DFT results

## perovskite BaTiO3 supercell of 8 formula units with 1 Ti replaced by Mg and another 1 by W, lowest-energy config. found, stress = 0, SG Cm, pseudocubic a ≤ b ≤ c
PBEsol on r²SCAN+rVV10 geometries results
remark: not checked against measurements
mean Z*_aa(W): 8.71 e
average W Born charge Z* parallel to b: 8.71 e
average Born effective charge of W along the c axis: 6.38 e
mean Z*_aa(Mg): 2.79 e
average Mg Born charge Z* parallel to b: 2.79 e
average Born effective charge of Mg along the c axis: 2.85 e